clean iridium (111) surface, ordered monolayer of the sulfonic acid C6H6O3S (R-SO3H → RSO3* + ½ H2, R = phenyl), areal density 4.49 nm⁻², 2-molecule supercell; r2SCAN+rVV10 on rev-vdW-DF2 geometries (remark: not checked against measurements; a thicker slab probably binds a little more strongly); reaction energy per molecule (from the uncoated surface and the gas, negative if favourable) -1.51 eV
amorphous ternary oxide containing indium and gallium in a mole ratio of 1 to 5, H atom (of a hydroxyl; nearest O at 0.970 and 2.09 Å; its O has Ga at 1.96 Å (which has 5 O), Ga at 2.20 Å (6 O), In at 2.34 Å (4 O)) at interstitial H (charge -1; as a hydroxyl; nearest metals Ga at 2.3 Å, Ga at 2.7 Å, Ga at 2.7 Å, Ga at 2.7 Å and In at 2.8 Å); r²SCAN (remark: such values missed their lab check, which had only other elements; a learned potential made the glass; metals trap two of the electrons, and in HSE06 such forms are almost never as stable as charge +1; includes a lasting rearrangement of the glass); quadrupole coupling C_Q of ²H 0.282 MHz; field-gradient asymmetry η 0.07
amorphous oxide with a metal composition of In:Ga:Zn = 3:1:1, In atom (bonded to 5 O; 3.52 Å from the defect) at an O vacancy (charge +2; the missing O was bonded to 2 In and 1 Ga; nearest metals Ga at 2.1 Å, In at 2.2 Å, In at 2.3 Å, In at 3.1 Å and Zn at 3.4 Å); r²SCAN (remark: such values missed their lab check, which had only other elements; a learned potential made the glass); quadrupole coupling C_Q of ¹¹⁵In -241 MHz; field-gradient asymmetry η 0.12
Sr/W co-substituted Pca2₁ HfO2 (Sr on 3.12% of cation sites, W on 3.12% of cation sites), zero stress, single Hf30SrWO64 SQS cell, homogeneous polarization switching with polar and spacer layers interchanged; DFT-LDA (remark: not checked against measurements); energy of the reversed state relative to the start, with the dopants left in place 0.3 meV per formula unit; spontaneous polarization (half the charge switched along c) 56.1 μC/cm²
interstitial H near the interface of Al2O3 on cation-terminated In0.5Ga0.5As(001), 0.6 Å into the amorphous Al2O3 from interface 1, the upper cation-terminated (001) face of In0.5Ga0.5As against Al2O3, bonded to 1 O at charge +1, bonded to 1 O at charge -1; HSE (remark: one site in one model; one charge is only metastable; includes a wider rearrangement of the stack; the H stays a proton, with its electrons on the stack's own atoms; this method missed its lab check); transition level above valence band of In0.5Ga0.5As (+1/-1) 1.20 eV; transition level below conduction band of In0.5Ga0.5As (+1/-1) -0.68 eV; transition level above valence band of amorphous Al2O3 (+1/-1) 3.54 eV; transition level below conduction band of amorphous Al2O3 (+1/-1) 1.90 eV
amorphous ternary oxide containing indium and zinc in a mole ratio of 1 to 2, O atom (bonded to 1 In and 3 Zn; 2.48 Å from the defect) at an O vacancy (charge 0; the missing O was bonded to 1 In and 3 Zn; nearest metals Zn at 1.6 Å, In at 1.6 Å, Zn at 2.2 Å, Zn at 2.8 Å and In at 3.3 Å); HSE06 on r2SCAN geometries (remark: such values missed their lab check; a learned potential made the glass; it may ionize in a larger cell); quadrupole coupling C_Q of ¹⁷O 2.76 MHz
cyclo[CCH2CH2CHCCH2CHCH]* on Rh(100); rev-vdW-DF2 (remark: this method missed its lab check); formation energy (against CH4(g) and H2(g)) 6.21 eV
the reaction WOCl4* → WOCl3* + Cl* on Si-terminated tetragonal WSi2(112) precovered with 4.8 CH3 per nm², 1.24 nm² cell; rev-vdW-DF2 (remark: the surface itself rearranges; the layer rearranges into a higher form than its reference, and a lower one may exist; DFT didn't follow the whole path); W-Cl distance in the transition state (breaking bond) 2.49 Å; magnitude of the transition state's imaginary frequency (rigid slab) 23 cm-1; net Bader charge on the adsorbate in the transition state -1.18 e; zero-point correction to the forward barrier -0.02 eV
the reaction SiH3Cl* → SiH2Cl* + H* on Si-terminated IrSi(011) (axes b < a < c) precovered with 8.9 Cl per nm², 1.57 nm² cell; RPBE//rev-vdW-DF2 (remark: not checked against measurements; the layer rearranges into a higher form than its reference, and a lower one may exist); reaction energy (each species adsorbed separately) 0.02 eV
wurtzite GaN (P63mc), As on N's site next to interstitial Ga, in its lowest form at each charge; DD-r2SCAN (remark: not checked against measurements); relaxation volume (charge +1, Fermi level at the valence band top) 37.1 Å³; relaxation volume (charge +1, Fermi level at the conduction band bottom) 43.2 Å³; slope of the formation energy with tensile biaxial strain in the (001) plane (charge +1, Fermi level at the valence band top) -803 meV/%; slope of the formation energy with tensile strain under uniaxial stress along [100] (charge +1, Fermi level at the valence band top, minimum over orientations) -317 meV/%; slope of the formation energy with tensile strain under uniaxial stress along [100] (charge +1, Fermi level at the valence band top, maximum over orientations) -176 meV/%
amorphous ternary oxide containing gallium and zinc in a mole ratio of 1 to 1, Ga atom (bonded to 4 O; 3.78 Å from the defect) at an O vacancy with one H 2.8 Å away (charge -1; as H on metal; the missing O was bonded to 2 Ga and 1 Zn; the metals nearest to the vacant site are Ga at 1.5 Å, Zn at 1.9 Å, Ga at 2.1 Å, Zn at 3.3 Å and Ga at 3.4 Å); r²SCAN (remark: such values missed their lab check; a learned potential made the glass; metals trap two of the electrons); quadrupole coupling C_Q of ⁷¹Ga 12.8 MHz; field-gradient asymmetry η 0.34
one Si atom on free-standing graphene with a four-atom hole (one C and its three neighbours), at the transition state for passing through; r2SCAN+rVV10 (remark: bonds of the sheet break open); harmonic wavenumber of the guest with the sheet held still (highest mode) 613 cm-1; harmonic wavenumber of the guest with the sheet held still (2nd highest mode) 506 cm-1